Calculated properties

compound, case, method, remark, ε∞ along a, ε^∞_bb, ε∞ (E ∥ c)
a (100) superlattice of rutile TiO2 and SiO2, "7 and 1 cation planes in turn, stress-free, space group P2/m, the ideal rutile cell's axes", DFT-PBEsol, the same calculation in PBEsol on the r2SCAN+rVV10 structure missed its lab check, 6.66, 6.67, 8.30
perovskite SrTiO3 with 1 Ba for Sr in 4 formula units, "(111) film clamped to the lattice of SrRuO3, space group Pm, pseudocubic axes a ≤ b ≤ c", DFT-PBEsol, the same calculation in PBEsol on the r2SCAN+rVV10 structure missed its lab check; for one orientation of the dopants, 6.22, 6.16, 6.16
rutile-structured TiO₂ with 1 scandium substituted for titanium and 1 interstitially incorporated lithium per 8 formula units, "lowest arrangement found, stress-free, space group P1, the ideal rutile cell's axes a ≤ b", PBEsol on r2SCAN+rVV10 geometries, this method missed its lab check, 6.30, 6.54, 7.62
perovskite-type KNbO₃, "(001) film at -3% biaxial strain, space group P4mm, pseudocubic axes a ≤ b", PBEsol on r2SCAN+rVV10 geometries, this method missed its lab check, 5.76, 5.76, 4.49
perovskite CaTiO3, "(001) film at -3% biaxial strain, space group Pm, pseudocubic axes a ≤ b", DFT (LDA), the same calculation in PBEsol on the r2SCAN+rVV10 structure missed its lab check, 6.22, 6.20, 5.77
anatase cell of 8 TiO₂ units in which scandium replaces 2 of the titanium atoms and fluorine replaces 2 of the oxygen atoms, "lowest arrangement found, stress-free, space group C2/m, the ideal anatase cell's axes a ≤ b", PBEsol on r2SCAN+rVV10 geometries, this method missed its lab check, 5.30, 5.79, 4.88
a (110) superlattice of rutile TiO2 and ZrO2, "1 and 1 cation planes in turn, stress-free, space group Pc, the ideal rutile cell's axes a ≤ b", PBEsol on r2SCAN+rVV10 geometries, this method missed its lab check, 5.60, 5.60, 6.41
"(Lu, Ta) co-doped rutile TiO₂ with 1 Lu and 1 Ta on Ti sites in 8 formula units", "lowest arrangement found, stress-free, space group Cm, the ideal rutile cell's axes a ≤ b", PBEsol on r2SCAN+rVV10 geometries, this method missed its lab check, 6.38, 6.38, 7.38
perovskite-type CaZrO₃, "(111) film at +2% biaxial strain, space group P21/c, pseudocubic axes a ≤ b ≤ c", PBEsol on r2SCAN+rVV10 geometries, this method missed its lab check, 4.71, 4.71, 4.65
rutile TiO2 with 1 Sc for Ti and 1 Ta for Ti in 16 formula units, "lowest arrangement found, stress-free, space group Fmm2, the ideal rutile cell's axes a ≤ b", PBEsol on r2SCAN+rVV10 geometries, this method missed its lab check; its symmetry isn't settled, 7.07, 7.07, 8.33
"Er-doped, O-deficient anatase TiO₂ (2 Er_Ti + 1 V_O in 16 f.u.)", "lowest arrangement found, stress-free, space group Pm, the ideal anatase cell's axes a ≤ b", DFT (LDA), the same calculation in PBEsol on the r2SCAN+rVV10 structure missed its lab check; the anatase cell is probably only metastable, 6.25, 5.96, 5.65
"(In, Ta) co-doped rutile TiO₂ with 1 In and 1 Ta on Ti sites in 8 formula units", "lowest arrangement found, stress-free, space group P1, the ideal rutile cell's axes a ≤ b", PBEsol on r2SCAN+rVV10 geometries, this method missed its lab check; functionals give different space groups, 6.55, 6.55, 7.58
perovskite-type BaSnO₃, "stress-free, space group I4/mcm, pseudocubic axes a ≤ b ≤ c", DFT-PBEsol, "the same calculation in PBEsol on the r2SCAN+rVV10 structure missed its lab check; its symmetry isn't settled; the gap is narrow, which makes responses unsure", 4.99, 4.99, 4.98
rock-salt MgO with 4 Be for Mg in 16 formula units, "one quasi-random cell, (001) film clamped to the lattice of VN, space group P1, pseudocubic axes a ≤ b", PBEsol on r2SCAN+rVV10 geometries, this method missed its lab check, 3.15, 3.16, 3.18
Hf-substituted anatase TiO₂ (5 Hf on Ti sites per 8 formula units), "one quasi-random cell, stress-free, space group P2, the ideal anatase cell's axes a ≤ b", DFT-PBEsol, the same calculation in PBEsol on the r2SCAN+rVV10 structure missed its lab check, 5.06, 5.06, 4.75
perovskite-type CaHfO₃, "(110) film at +2% biaxial strain, space group Pnma, pseudocubic axes a ≤ b", PBEsol on r2SCAN+rVV10 geometries, this method missed its lab check, 4.45, 4.45, 4.42
perovskite CaTiO3 with 2 Y for Ti and 1 O vacancy in 8 formula units, "lowest arrangement found, stress-free, space group P1, pseudocubic axes a ≤ b ≤ c", DFT-PBEsol, the same calculation in PBEsol on the r2SCAN+rVV10 structure missed its lab check, 5.01, 4.92, 4.75
Al/F co-substituted rutile TiO₂ (1 Ti-site Al and 1 O-site F per 8 f.u.), "lowest arrangement found, stress-free, space group Cm, the ideal rutile cell's axes a ≤ b", PBEsol on r2SCAN+rVV10 geometries, this method missed its lab check, 6.31, 6.31, 7.38
RP-phase Sr₂TiO₄ co-doped with 1 La and 1 Na at the Sr site per 4 f.u., "lowest arrangement found, stress-free, space group Cm, the ideal Ruddlesden-Popper cell's axes a ≤ b", PBEsol on r2SCAN+rVV10 geometries, this method missed its lab check, 5.14, 5.14, 4.75
Ge-doped rutile TiO₂ (1 Ge replacing Ti in 8 formula units), "(001) film at +2% biaxial strain, space group P1, the ideal rutile cell's axes a ≤ b", DFT-PBEsol, the same calculation in PBEsol on the r2SCAN+rVV10 structure missed its lab check, 6.41, 6.43, 8.06
anatase-phase TiO₂, "(112) film at +0.5% biaxial strain, space group C2/c, the ideal anatase cell's axes a ≤ b", DFT-PBEsol, the same calculation in PBEsol on the r2SCAN+rVV10 structure missed its lab check, 6.86, 6.86, 6.29
rutile TiO2, "(100) film strained 50% of the way to the lattice of SnO2, space group Pnn2, the ideal rutile cell's axes", PBEsol on r2SCAN+rVV10 geometries, this method missed its lab check, 7.16, 7.54, 7.96
perovskite-type SrZrO₃, "(001) film at -1% biaxial strain, space group P21/m, pseudocubic axes a ≤ b", PBEsol on r2SCAN+rVV10 geometries, this method missed its lab check, 4.67, 4.65, 4.68
Ba₃Zr₂O₇ member of the Ruddlesden-Popper homologous series, "stress-free, space group Cmcm, the ideal Ruddlesden-Popper cell's axes a ≤ b", DFT (LDA), the same calculation in PBEsol on the r2SCAN+rVV10 structure missed its lab check; functionals give different space groups, 4.67, 4.67, 4.73